GeSi4 in No. 160, neutral Si antisite on the Ge site (site 2 of 2), 40-atom cell, Si-rich growth conditions
functional: PET-OMat-S (machine-learned potential)
defect formation energy: 0.00 eV

CoSb3 in Im-3, neutral Sb vacancy, 32-atom cell, Sb-rich
functional: SCAN
remark: doubtful: it includes the strain energy of another functional's geometry
defect formation energy: 2.91 eV

Re7B3 in No. 186, neutral native Re interstitial, 40-atom cell, B-rich growth conditions
functional: PBEsol
defect formation energy: 8.00 eV

WMoSe4 in No. 187, neutral Se antisite on the W site, relative to the pure elements, supercell of 24 atoms
functional: PBE+rVV10L
remark: doubtful: it includes the strain energy of another functional's geometry
defect formation energy: 4.92 eV